Computed values

[ωB97X-D3(BJ)] reactant-complex minimum on the gas-phase potential energy surface for the silylation RuF5 + SiHCl3 → Ru(SiCl3)F4 + HF, quartet PES: Ru-F distance (bond that the reaction breaks) = 1.85 Å, Ru-F Mayer bond order (bond that the reaction breaks) = 0.80, H-Si distance (bond that the reaction breaks) = 1.46 Å, H-Si Mayer bond order (bond that the reaction breaks) = 0.95, Ru-Si distance (bond that the reaction forms) = 3.59 Å, Ru-Si Mayer bond order (bond that the reaction forms) = 0.00
[ωB97X-D3(BJ)] homogeneous gas-phase protolytic reaction between RuH(O)F3 and H2 producing RuH2(O)F2 and HF (remark: a species has a lower, rearranged form): Ru-F distance (reacting bond in the first reactant) = 1.85 Å, Ru-F Mayer bond order (reacting bond in the first reactant) = 0.79, Hirshfeld charge on the Ru in the first reactant = 0.88 e
[ωB97X-V] transition state for gas-phase ligand exchange between RuOF4 and Zn(C2H5)2 to give RuO(C2H5)F3 and Zn(C2H5)F, on the singlet potential energy surface: Ru-F distance (breaking bond) = 1.87 Å, Ru-F Mayer bond order (breaking bond) = 0.72, Zn-C distance (breaking bond) = 2.02 Å, Zn-C Mayer bond order (breaking bond) = 0.77, Ru-C distance (forming bond) = 2.85 Å, Ru-C Mayer bond order (forming bond) = 0.27